At the DFT (PBEsol) level, Ag6Al (C2/m) shows a wavenumber of the lowest-lying optical phonon at the Brillouin zone centre (negative if imaginary) of 65.66 1/cm.